Computed values

compound; symmetry; case; theory; remark; result
BaCu2GeS4; P3_121; Al replacing Ge, in the growth that favours it most; r2SCAN with HSE06 band edges; -; "formation energy (charge +1, Fermi level at VBM) 1.07 eV; formation energy (charge 0, Fermi level at VBM) 0.89 eV; formation energy (charge -1, Fermi level at VBM) 0.99 eV"
double perovskite NaLa2IrO6; -; (0 1 0) surface, O termination above O and La, from the bulk band edges; HSE06; -; valence band maximum below the vacuum level 5.65 eV
ZnFeAlO4; Imma; (1 1 0) surface, a half-occupied layer of Zn termination above FeAlO4; r2SCAN+U; -; mean of the two principal surface stresses (tension positive) 1.3 N/m
Nb2Se9; P-1; Sb replacing Se, site 2i at 0.08 0.84 0.17; r2SCAN+rVV10 with HSE06 band edges; further charges may be stable; "ZPL position for electron capture by a center of charge 0 0.83 eV; relaxation energy for electron capture in charge state 0 0.29 eV; average phonon energy ⟨ħω⟩ for electron trapping at a defect of charge 0 19 meV; Huang–Rhys factor (lower bound) for electron capture in the 0 charge state 15.4; classical CC-diagram barrier to nonradiative electron trapping by a defect of charge 0 0.26 eV; PL peak position for radiative electron capture by the 0 charge state 0.54 eV"
ordered GeSe0.25S0.75; Pm; (0 0 1) surface, S termination above Ge, Ge, S and Se, from the bulk band edges; HSE06; -; E_vac − E_CBM 3.98 eV
m-hafnium(IV) oxide; -; pair made of La replacing Hf and Ba replacing Hf; HSE06; "the host may rearrange around Ba_Hf–La_Hf(0); the host may rearrange around Ba_Hf(+1); a lower state of Ba_Hf(+1) may be missing; the host may rearrange around La_Hf(+2)"; complex binding energy (energy released on pairing) for Fermi level at the host's own trapped hole's level -0.58 eV
Li4SrP2; R-3m; vanadium replacing Li, site 6c at 0 0 0.14; r2SCAN with HSE06 band edges; -; "(+2/+1) level relative to the valence band maximum 0.61 eV; (+2/+1) level's depth below the conduction band minimum 1.04 eV; (+1/0) level relative to the valence band maximum 1.27 eV; (+1/0) level's depth below the conduction band minimum 0.38 eV; (0/-1) level relative to the valence band maximum 1.54 eV; (0/-1) level's depth below the conduction band minimum 0.11 eV"
monoclinic gallium sesquioxide; -; pair made of Si replacing Ga and N replacing O; HSE06; "the host may rearrange around N_O–Si_Ga(+6); N_O–Si_Ga(+6) may not be converged"; complex binding energy (energy released on pairing) for N(O)^+4 + Si(Ga)^+1 + h⁺ ⇌ (N(O)-Si(Ga))^+6 -1.36 eV
NbFeGe; Amm2; (120) surface, ending in half a plane of Fe over Nb; r2SCAN; -; surface energy γ 2.14 J/m2
AlN (aluminium nitride); -; Co replacing Al; HSE06; -; "(+1/0) level relative to the valence band maximum 0.56 eV; (+1/0) level's depth below the conduction band minimum 5.04 eV; (0/-1) level relative to the valence band maximum 2.03 eV; (0/-1) level's depth below the conduction band minimum 3.57 eV; (-1/-2) level relative to the valence band maximum 5.51 eV; (-1/-2) level's depth below the conduction band minimum 0.09 eV"
orthorhombic germanium(II) sulfide; Pnma; neutral vacant Ge site, Ge-rich; r2SCAN+rVV10; -; formation enthalpy 1.52 eV
SrMgNiH4; P213; H vacancy, site 4a at 0.93 0.93 0.93; r2SCAN with HSE06 band edges; further charges may be stable; "number of unpaired electrons (q = +1) 0.00; number of unpaired electrons (q = 0) 1; number of unpaired electrons (q = -1) 0.00"
Sr2CoWO6; P21/c; (001) surface, ending in half a plane of Sr over O; r2SCAN+U; -; "bulk CBM minus lowest unoccupied surface-state energy 0.15 eV; mean of the two principal surface stresses (tension positive) 1.2 N/m"
Sr6SnO8; Fm-3m; (1 0 0) surface, Sr2SnO4 termination above O, from the bulk band edges; r2SCAN; -; E_vac − E_CBM 1.62 eV
wurtzite GaN; P63mc; Sc on Ga's site next to interstitial H; HSE06; -; "complex binding energy (energy released on pairing) for E_F at the VBM 0.47 eV; complex binding energy (energy released on pairing) for E_F at midgap 0.47 eV; complex binding energy (energy released on pairing) for E_F at the CBM 0.62 eV; complex binding energy (energy released on pairing) for neutral pair from neutral constituents 0.47 eV"
rhombohedral lithium metatantalate; R3c; Co interstitial migration, triply positive; HSE06; "At the highest saddle the closed shell isn't the lowest electronic state; If the spin changes on the way, to 2 unpaired electrons, the barrier in r2SCAN could be as low as 1.93 eV; If the spin changes on the way, to 2 unpaired electrons, the barrier in HSE06 could be as low as 1.76 eV; If the spin changes on the way, to 4 unpaired electrons, the barrier in r2SCAN in the smaller cell could be as low as 2.35 eV"; barrier to long-range migration in three dimensions 2.96 eV